Computed values

Formula & Symmetry & Method & Real part ε$_1$ of the complex permittivity for 633 nm light & Optical dielectric constant (imaginary part, 633 nm) \\
\hline
ZrIrAl$_5$ & P4/mmm & r2SCAN meta-GGA & 1.7 & 18 \\
LaRhTe & P6$_3$/mmc & r2SCAN meta-GGA & 14 & 14 \\
Rh$_6$In$_2$C & P4/mmm & r2SCAN meta-GGA & -9.9 & 27 \\
KPu$_2$F$_6$ & I4/mmm & r²SCAN+U & 2.8 & 0.28 \\
Nb$_2$WMn & P4/mmm & r2SCAN meta-GGA & -6.4 & 29 \\
BaNiPdAs$_2$ & I-4m2 & r2SCAN meta-GGA & -0.08 & 5.7 \\
Ag2ZnInS4 & I-4 & r2SCAN meta-GGA & 3.5 & 0.60 \\
Ca3Tl2Pb & Cmmm & r2SCAN meta-GGA & -11 & 6.6 \\
YMg$_3$Pd$_4$ & P4/mmm & r2SCAN meta-GGA & -8.2 & 9.6 \\
Ta$_2$NbAu & Cmmm & r2SCAN meta-GGA & -12 & 23 \\
CoPt$_2$O$_6$ & P-31m & r²SCAN+U & 5.4 & 2.4 \\
Sr$_2$Au$_7$Bi & P-4m2 & r2SCAN meta-GGA & -8.3 & 14 \\
Pt$_3$Cu$_3$Zn$_2$ & Pmmm & r2SCAN meta-GGA & -7.5 & 18 \\
Pt$_2$TaAl & P4/mmm & r2SCAN meta-GGA & -4.5 & 13 \\
ScTiFeCo & F-43m & r2SCAN meta-GGA & 7.2 & 22 \\
TaRuSi & P-62m & r2SCAN meta-GGA & 12 & 28 \\
ZrCu$_2$Al$_5$ & I4/mmm & r2SCAN meta-GGA & 3.9 & 25 \\
Sc$_3$Pt$_4$Ge$_4$ & Immm & r2SCAN meta-GGA & 10 & 22 \\
Na$_2$Tl & C222$_1$ & r2SCAN meta-GGA & -11 & 19 \\
Ta$_4$VRu$_5$ & P4/mmm & r2SCAN meta-GGA & 8.7 & 26 \\
TaVFe$_2$ & P4/mmm & r2SCAN meta-GGA & 0.63 & 20 \\
Zr$_6$MoIr$_5$ & Cmmm & r2SCAN meta-GGA & 2.2 & 23 \\
CaMg$_3$Ga$_4$ & P4/mmm & r2SCAN meta-GGA & -24 & 9.6 \\
NiCu$_5$Zn$_2$ & P4/mmm & r2SCAN meta-GGA & -15 & 11 \\